Simulation summary

We ran r2SCAN+rVV10 on the (10-2) surface of CH2ClF (space group P21) and found that its E_surf is 0.15 J/m2. When a (112̄0) slab of ZnMo₃O₇ (space group R3, #146) is calculated with r²SCAN (remark: may be polar), the E_surf is 1.42 J/m2. When a (3 1 1) slab of GaCr₂Te₄ (space group Fd3̄m, #227) is calculated with r²SCAN, the E_surf is 0.45 J/m2. We ran r²SCAN on the (110) surface of WBe2 (space group Fd-3m) and found that its E_surf is 3.69 J/m2. We ran r2SCAN+rVV10 on a (0 0 1) slab of K₃Mo₂O₇ (space group I4/mmm, #139) and found that its E_surf is 0.31 J/m2. We ran r2SCAN+rVV10 on the (0001) surface of InTe (space group R3m) and found that its E_surf is 0.12 J/m2. We ran r2SCAN+rVV10 on the (121) surface of AgCuHgGeTe4 (space group I-4) and found that its E_surf is 0.46 J/m2. When a (1 0 2) slab of Cd₄N₂Se (space group I4̄, #82) is calculated with r²SCAN (remark: perhaps lowered by a distortion), the E_surf is 0.53 J/m2. When a (0 0 1) slab of TaNb₂O₆ (space group P4₂/mnm, #136) is calculated with r²SCAN, the E_surf is 1.30 J/m2. When a (011̄8) slab of SbAsTe₂Se (space group R3m, #160) is calculated with r2SCAN+rVV10, the E_surf is 0.33 J/m2. When a (1 1 8) slab of TiPt₇BeSi (space group I4mm, #107) is calculated with r²SCAN, the E_surf is 1.93 J/m2. We ran r2SCAN+rVV10 on the (010) surface of Ga2Te3 (space group Cc) and found that its E_surf is 0.43 J/m2.